monoclinic AlGa₃As₄ (Cc)
functional: LDA
relative energy vs. the Cm ordering with 42% heteroatomic pairs: 0.043 meV/atom

SnSi3Ge4 (Cm), Cm order with 46% unlike pairs
functional: PBE
relative energy vs. the Cm ordering with 42% heteroatomic pairs: -6.637 meV/atom

monoclinic Cd₄SeTe₃ (Cc)
functional: PBEsol
relative energy vs. the Cm ordering with 42% heteroatomic pairs: -1.268 meV/atom

Ga3AlSb4 (Cc)
functional: HSEsol
remark: doubtful: it includes the strain energy of another functional's geometry
relative energy vs. the Cm ordering with 42% heteroatomic pairs: -0.065 meV/atom

ScAl3N4 (Pm)
functional: r²SCANh
remark: doubtful: it includes the strain energy of another functional's geometry
relative energy vs. the Cm ordering with 42% heteroatomic pairs: -17.67 meV/atom

monoclinic In₄AsP₃ (Cm), ordering with Cm symmetry, 46% of pairs unlike
functional: PBEsol
remark: doubtful: it includes the strain energy of another functional's geometry
relative energy vs. the Cm ordering with 42% heteroatomic pairs: -0.869 meV/atom

monoclinic In₃GaN₄ (Cm), ordering with Cm symmetry, 46% of pairs unlike
functional: SCAN
remark: doubtful: it includes the strain energy of another functional's geometry
relative energy vs. the Cm ordering with 42% heteroatomic pairs: -13.60 meV/atom

InGa3As4 (Pm)
functional: PBE+D4
remark: doubtful: it includes the strain energy of another functional's geometry
relative energy vs. the Cm ordering with 42% heteroatomic pairs: -2.952 meV/atom